Computed values

A Zn atom (neighbours O at 1.92, 1.96, 2.11 and 2.20 Å; nearest metal Ga at 2.78 Å; 2.53 Å from the defect) at interstitial H (charge +1; as a hydroxyl; nearest metals Zn at 2.4 Å, Zn at 2.5 Å, Zn at 2.5 Å, In at 2.7 Å and Ga at 2.9 Å) in amorphous-phase InGaZnO4 was studied in HSE06 ΔSCF on r2SCAN geometries (remark: not checked against measurements; a learned potential made the glass; without the cell's charged background, about 0.2 eV higher per unit of positive charge), where its XPS chemical shift ΔE_b of the Zn 2p level relative to its mean in the defect-free film equals 0.39 eV.